Task: estimate the DD-r2SCAN result for Hf on Al's site in alpha-Al2O3 (space group R-3c) (net spin 0 μB at charge +1 and 1 μB at charge 0) (remark: such barriers missed their lab check, and real ones can be far lower).
Answer: ΔE$_b$ for e⁻ capture (Marcus), initial charge state +1 0.30 eV

Task: estimate the r2SCAN on r2SCAN+rVV10 geometries result for a C atom (bonded to 3 H and Ga; one of 3 alike) of intact adsorbed GaMe3 on unpassivated silicon (100) in the p(2×2) tilted-dimer structure (coverage 0.85 per nm²) (remark: at best metastable, as a reacted form is lower).
Answer: ground-state partial charge on C from Bader analysis -0.41 e, Bader charge on core-ionised C, counting the hole's positive charge -1.21 e, adsorbate Bader electron gain in the core-hole state (overstates charge transfer) 0.17 and difference between the highest and lowest initial-state C 1s shifts of like atoms 0.25 eV